DFT results

When Na substituting for Rb (8-fold site) in Rb3MgH5 in I4/mcm (1 in 12) is calculated with HSE06, the computed widest DOS gap near the Fermi level EF is 3.994 eV and the computed energy separation between the highest filled and lowest empty states is 3.994 eV.